[DFT-r2SCAN] Al3O3(PO4) [R3m], (11-20) surface, ending in AlO over O: O surface-atom displacement along the outward normal, referenced to the slab center = 0.04 Å, Al surface-atom displacement along the outward normal, referenced to the slab center = -0.38 Å
[DFT-HSE06] zinc-blende CdS [F-43m, no. 216], (100) surface plane, outermost layer a half layer of Cd, subsurface S, from the bulk band edges: IP = 6.18 eV; vs lab value: CdS (P63mc): ionisation energy = 7.21 eV
[r2SCAN with HSE06 band edges] BiTa7O19 [P-6c2, no. 188], Ti atom occupying a Ta lattice site, site 12l at 0.03 0.33 0.16: zero-phonon line for electron capture in charge state 0 = 3.51 eV, reorganisation energy λ for electron capture by a centre of charge 0 = 1.17 eV, average phonon energy ⟨ħω⟩ for electron trapping at a defect of charge 0 = 62 meV, S (Huang–Rhys, lower bound) for e⁻ capture at q = 0 = 18.8, classical barrier for nonradiative electron capture in the 0 charge state = 1.16 eV, luminescence band maximum for radiative capture of an electron by the defect with charge 0 = 2.33 eV
[DFT-r2SCAN] Heusler Rh2MnGe [Fm-3m], (111) surface, ending in half a plane of Mn over Rh: Mn surface-atom displacement along the outward normal, referenced to the slab center = -0.07 Å
[r2SCAN+U] Fe11O12 [P-1], (010) surface, ending in O over Fe4O3: surface formation energy = 0.84 J m-2
[r2SCAN with HSE06 band edges] Bi14O16(SeO4)5 [C2, no. 5], F atom occupying an O lattice site, site 4c at 0.23 0.22 0.31, in equilibrium with the phases into which the crystal would decompose: formation energy (EF = Eg/2) = 0.27 eV
[r2SCAN with HSE06 band edges] CuAuIn2S4 [Fmm2, no. 42], Sn atom occupying an In lattice site: emission linewidth at 300 K for hole capture by the 0 charge state = 0.35 eV
[DFT-HSE06] K2NaCo(CN)6 [P21/c], (001) surface, ending in N over K and C, from the bulk band edges: conduction band minimum below the vacuum level = 1.37 eV
[DFT-r2SCAN] Sr3GaN3 [P6_3/m, no. 176], neutral vacant Ga site, Ga-rich: formation energy before relaxation = 5.99 eV, total moment difference (final − initial) = 2.9 μB
[r2SCAN+rVV10] Bi2Te2Se0.867S0.133 [R-3m], random alloy: mixing energy per atom (ΔE_mix) = 0.8 meV/atom, Ω (regular solution model) = 0.036 eV per shared site, D_calc = 7.54 g/cc, deviation from Vegard's law, (V − V_Vegard)/V_Vegard = -0.2 %
[DFT-r2SCAN] AgBi3O2(PO4)2 [P1], self-trapped hole: trapping energy = 0.95 eV, level position above the VBM = 1.98 eV, strain energy of the distorted lattice = 1.03 eV, hopping energy barrier E_hop = 0.46 eV
[DFT-r2SCAN] β-Si3N4 [P6_3/m, no. 176], C–C defect pair (C_{Si}–C_{Si}) (remark: C_Si–C_Si(-4) may not be converged): E_bind for (C_{Si}-C_{Si})^{-4} from C_{Si}^{-2} + C_{Si}^{-2} (energy cost of separating the pair) = 1.56 eV